Computed values

Calculations on SiC (Imm2, No. 44) (at 8 GPa) with PBEsol on HSE06 bands with spin–orbit coupling yield a spherically averaged electron mobility μ_n (300 K) of 1867 cm²/Vs. Experimentally, SiC (4H, P63mc) at ambient pressure has an electron mobility of 1000 cm²/(V s) (bulk mobility).
With HSE06, we obtain for Cs2PoI6 (I4/m, No. 87) (+3% biaxial strain in the (001) plane) a computed band-gap energy of 2.02 eV.
With WC, we obtain for ordered SnSe0.5Te0.5 (Pmm2, No. 25) a volume of 28.9 Å³ per atom.
Calculations on SrRa2Br6 (P-62m, No. 189) (on the lattice of Ba2SrBr6) with r²SCAN yield a computed minimum vertical band gap of 4.255 eV.